DFT results

Task: estimate the DFT (r2SCAN) result for the recoil ejection of TiO2 from the surface of initially bare TiN(100) surface with N replaced by 2 O (1.4 per nm²) (outward kick normal to the surface on all of TiO2 including shared ligands, 4 Ti-N and 4 O-Ti bonds to the surface, Ti 1.65 Å below the highest atom, A = 0.71 nm², T = 0 K).
Answer: mean Bader charge of the Ti bonded to it (before the kick) 1.79 e